Computed values

Crystal  Space group  System  Functional  Remark  Surface energy relative to the bulk and H2 molecules [J/m²]
4H-germanium (0001)  -  13.4 Å film, hydrogen-capped  revPBE  doubtful: it includes the strain energy of another functional's geometry  0.259
SiGe (100)  Pmma, #51  5.9 Å film, hydrogen-capped  PBE  -  0.229